In-Ga-Zn oxide (amorphous, 5:1:6 metal atomic ratio), O atom (bonded to 2 In and 2 Zn at 1.97 to 2.12 Å), defect-free, melt-quenched sample 3
functional: LAK on r2SCAN geometries
remark: such values missed their lab check; a learned potential made the glass
electric quadrupole coupling constant C_Q of the O-17 nucleus: -2.77 MHz

a-InGaZnO₄ (low density, 5.53 g/cc), O atom (bonded to 1 In, 1 Ga and 1 Zn; 2.71 Å from the defect) at an O vacancy (charge 0; the missing O was bonded to 3 In and 1 Ga; nearest metals In at 1.7 Å, Ga at 1.8 Å, In at 2.4 Å, In at 2.6 Å and Zn at 3.3 Å)
functional: LAK on r2SCAN geometries
remark: such values missed their lab check; a learned potential made the glass
electric quadrupole coupling constant C_Q of the O-17 nucleus: 4.59 MHz

In-Ga-Zn oxide (amorphous, 1:3:6 metal atomic ratio), O atom (bonded to 1 In and 3 Zn; 3.54 Å from the defect) at an O vacancy (charge +2; the missing O was bonded to 1 Ga and 3 Zn; nearest metals Zn at 2.1 Å, Ga at 2.3 Å, Zn at 2.5 Å, Zn at 2.6 Å and Zn at 3.1 Å)
functional: LAK on r2SCAN geometries
remark: such values missed their lab check; a learned potential made the glass; includes a lasting rearrangement of the glass; the sign means little, as η is near 1
electric quadrupole coupling constant C_Q of the O-17 nucleus: 2.84 MHz

In-Ga-Zn oxide (amorphous, 2:1:1 metal atomic ratio), O atom (bonded to 4 In at 2.10 to 2.33 Å), defect-free, melt-quenched sample 3
functional: HSE06 on r2SCAN geometries
remark: such values missed their lab check; a learned potential made the glass
electric quadrupole coupling constant C_Q of the O-17 nucleus: 2.52 MHz